First-principles data

DFT-PBE run on Ga₂FeMnF₁₀ [C2/m, No. 12], -3% isotropic strain within the (001) plane (remark: doubtful) finished: strain energy = 9.087 meV atom⁻¹
DFT-PBEsol run on AlFeBi₂O₆ [R3̄, No. 148], -2% isotropic strain within the (0001) plane (remark: doubtful) finished: reciprocal of the direction-averaged inverse hole effective mass = 3.167 m_e
DFT-PBEsol run on ZnMgO₂ [Cm, No. 8], Cm chemical order, 56% hetero-pairs finished: lattice constant a = 11.72 Å, b-axis lattice constant = 3.269 Å, lattice constant c = 7.656 Å, calculated density = 4.261 g/cm^3, mean nearest-neighbour distance = 1.969 Å, conventional unit cell angle β = 104.0 degrees
DFT-PBEsol run on TaMoN2 [P4/mmm] finished: mean atomic volume = 10.2 Å³ per atom